First-principles data

copper gallium aluminum telluride CuGa4AlTe8 in P-42m
functional: r²SCAN
strong optical absorption onset E_onset at 10 μm⁻¹: 1.804 eV
spectral reflectance at 589 nm: 32.59 %
index of refraction at 589 nm: 3.515
k (589 nm): 0.688
index of refraction at 193 nm: 1.515
k (193 nm): 2.291

Mn2Sn intermetallic in P-62m, ↑↓↑↓ spin stacking of (0001) planes
functional: vdW-DF-cx
remark: doubtful: it includes the strain energy of another functional's geometry
energy referenced to the solution from a ferromagnetic initial guess: 5.57 meV per Mn atom

ordered LaGe0.25Si0.75 in Pmm2, ε_biax = +0.75% in the (001) plane
functional: r²SCAN
length of lattice vector a: 4.055 Å
lattice parameter b: 4.645 Å
lattice parameter c: 11.25 Å
calculated density: 5.585 g/cc
average distance from each atom to its closest neighbor: 2.878 Å
shortest bond length from La to its first coordination sphere: 3.174 Å

rubidium iron fluoride RbFeF6 in R-3m, in the unit cell of RbRuF6
functional: PET-OMat-S (machine-learned potential)
elastic modulus C11: 7.86 GPa
elastic modulus C12: 17.11 GPa
elastic modulus C13: 7.84 GPa
elastic modulus C33: 21.37 GPa
elastic modulus C44: 4.51 GPa

MnPd2Co intermetallic in I4/mmm
functional: HSE12
N(E) within ~0.2 eV of E_F: 0.297 states/eV per atom
electron spin polarization in an energy window around E_F: -38.69 %
largest local magnetic moment (spin contribution): 4.312 μB

Ni2BiCuIn8 intermetallic in P422
functional: r²SCAN
formation enthalpy: 0.00 eV per atom

Sr2AsF in R-3m
functional: PBEsol
V/N: 25.1 Å³/atom

Ta5Nb in P-3m1, +1.5% uniaxial strain along [0001]
functional: r²SCAN
V/N: 18.2 Å³/atom

Ga4BP5 in R3m
functional: PET-OMAD-S (machine-learned potential)
formation enthalpy: -0.26 eV per atom

WNi4Ag3 in I4/mmm
functional: r²SCAN
N(E) within ~0.2 eV of E_F: 0.568 states/eV per atom
G_H: 64.96 GPa
VRH Young's modulus: 172.9 GPa
elastic modulus C11: 241.8 GPa
elastic modulus C12: 131.2 GPa
elastic modulus C13: 147.5 GPa

Ag4Ge2S4TeSe in Cm, (001) plane strained biaxially by +2%, remaining dimensions unchanged
functional: r²SCAN
average distance from each atom to its closest neighbor: 2.387 Å
shortest bond length from Ag to its first coordination sphere: 2.555 Å
longest Ag–neighbour distance in the first coordination sphere: 2.840 Å

silver indium gallium telluride Ag2InGaTe4 in I-42m
functional: PBEsol
V/N: 31.4 Å³/atom

Nb5WCo4 in P4/mmm, -0.75% uniaxial strain along [001]
functional: r²SCAN
N(E) within ~0.2 eV of E_F: 1.017 states/eV per atom
strain-induced change in total energy: 0.566 meV atom⁻¹
applied uniaxial stress (σ > 0 for tension): -2.048 GPa

Mg2SiSe4 in Fd-3m
functional: PET-OMat-S (machine-learned potential)
formation enthalpy: -0.77 eV per atom

C6H12Cl2HgN4Te3 in P-1
functional: LDA
theoretical energy gap: 1.59 eV

MnPd5 intermetallic in Amm2, uniaxially strained by +0.75% along [100]
functional: PBEsol
length of lattice vector a: 4.504 Å
lattice parameter b: 8.160 Å
lattice parameter c: 4.728 Å
calculated density: 11.22 g/cc
average distance from each atom to its closest neighbor: 2.713 Å
shortest bond length from Pd to its first coordination sphere: 2.706 Å